Computed values

r2SCAN run on Hf2Ir5Sn [Pbam] finished: permittivity at 633 nm (ε1) = 16, permittivity at 633 nm (ε2) = 24
r2SCAN run on tetragonal WAl [P4/nmm] finished: permittivity at 633 nm (ε1) = 15, permittivity at 633 nm (ε2) = 12
r2SCAN run on Ag5Au4Zn4 [I4/m] finished: permittivity at 633 nm (ε1) = -16, permittivity at 633 nm (ε2) = 7.1
r2SCAN run on hexagonal LaIr3B2 [P6/mmm] finished: permittivity at 633 nm (ε1) = 6.7, permittivity at 633 nm (ε2) = 24
r2SCAN run on hexagonal Zr3Rh2PtAl3 [P-62m] finished: permittivity at 633 nm (ε1) = 1.3, permittivity at 633 nm (ε2) = 30
r2SCAN run on hexagonal Zr6RuSn2 [P-62m] finished: permittivity at 633 nm (ε1) = -0.17, permittivity at 633 nm (ε2) = 20
r2SCAN run on tetragonal NbRh5Ge [P4/mmm] finished: permittivity at 633 nm (ε1) = 11, permittivity at 633 nm (ε2) = 25
r2SCAN run on YAu8In2 [C2/m] finished: permittivity at 633 nm (ε1) = -19, permittivity at 633 nm (ε2) = 18
r2SCAN run on orthorhombic Y2NiTe [Cmcm] finished: permittivity at 633 nm (ε1) = 5.7, permittivity at 633 nm (ε2) = 10
r2SCAN run on YNi8In3 [R3m] finished: permittivity at 633 nm (ε1) = -9.5, permittivity at 633 nm (ε2) = 16
r2SCAN run on Ba2Mg6PdGa [R-3m] finished: permittivity at 633 nm (ε1) = -6.7, permittivity at 633 nm (ε2) = 21
r2SCAN run on rhombohedral YMg2Pd9 [R-3m] finished: permittivity at 633 nm (ε1) = -9.1, permittivity at 633 nm (ε2) = 17
r2SCAN run on orthorhombic MoNi2Pd [Pmmm] finished: permittivity at 633 nm (ε1) = -0.13, permittivity at 633 nm (ε2) = 37
r2SCAN run on Ga2Al2Sn [P4/mbm] finished: permittivity at 633 nm (ε1) = -56, permittivity at 633 nm (ε2) = 20
r2SCAN run on orthorhombic Mg3Ga4 [Immm] finished: permittivity at 633 nm (ε1) = -29, permittivity at 633 nm (ε2) = 31
r2SCAN run on Ti2Ta2Nb3 [C2/m] finished: permittivity at 633 nm (ε1) = -6.9, permittivity at 633 nm (ε2) = 13